We ran rev-vdW-DF2//r2SCAN+rVV10 on the reaction Al* + 3 F* + SiH4(g) → Al vacancy + AlHF2(g) + SiH3F(g) at a top Al atom (originally bonded to 5 F) on AlF3 in the amorphous phase (1.39 nm² cell) (remark: r2SCAN+rVV10 missed its lab check on which materials etch; one site of one small amorphous model) and found that its ΔE_rxn per atom removed (overall reaction) is 4.10 eV.

When the reaction Zr* + 4 F* + 3 Hacac(g) → Zr vacancy + ZrF(acac)3(g) + 3 HF(g) at a top Zr atom (originally bonded to 6 F) on beta-ZrF4 (100) (1.54 nm² cell) is calculated with rev-vdW-DF2//r2SCAN+rVV10 (remark: r2SCAN+rVV10 missed its lab check on which materials etch), the ΔE_rxn per atom removed (overall reaction) is 2.66 eV.

When the reaction Al* + 3 CH3COOH(g) → Al vacancy holding 3 H + Al(CH3COO)3(g) at a top Al atom (originally bonded to 3 O) on bare amorphous Al2O3 (1.11 nm² cell) is calculated with rev-vdW-DF2//r2SCAN+rVV10 (remark: r2SCAN+rVV10 missed its lab check on which materials etch; one patch of a glass that a learned potential made), the ΔE_rxn per atom removed (overall reaction) is -2.83 eV.